Calculated properties

We ran LDA on tetragonal ZrCrAl6 in P4/mmm and found that its magnetic moment is 0.16 μ_B/atom.